Q: What does HSE06-D3//r2SCAN+rVV10 give for O3 adsorbed on bare α-quartz SiO2(0001), closed by siloxane bridges (coverage 0.70 per nm², intact) (remark: not checked against measurements)?
A: The adsorption energy, negative when adsorption is favourable is -0.17 eV.